Simulation summary

Calculations on the (10$\bar{1}$7) surface of ordered Mg$_{0.5}$Cd$_{0.5}$O (space group No. 166) (top layer a half layer of O, then Cd, from the bulk band edges) with DFT-r2SCAN yield an electron affinity of 3.6 eV.